Calculated properties

an O vacancy with added 2 H near the interface of amorphous Al2O3 on amorphous InGaZnO4, 2.5 Å into the amorphous InGaZnO4 from interface 2 | TASK (remark: one site in one model; the passivant doesn't stay bonded at the defect; includes a wider rearrangement of the stack; an unsure charge correction; the same calculation in HSE06 missed its lab check) | trap energy ET − EV for the +4/+2 transition, with respect to the a-InGaZnO₄ valence band 1.33 eV
vacant O site near the boundary between non-crystalline SiO₂ and non-crystalline InGaZnO₄ (model 2), 3.4 angstroms inside the InGaZnO₄ (amorphous) from interface 2 | HISS (remark: one site in one model; a metastable level in HSE06; the glass itself may hold the carrier; the same calculation in HSE06 missed its lab check) | trap energy ET − EV for the +1/0 transition, with respect to the a-InGaZnO₄ valence band 2.68 eV